At the phonons alone in PBEsol, at 300 K level, Ti5N4 (I4/m, #87) shows a 300 K mean free path of conduction electrons of 3.4 nm.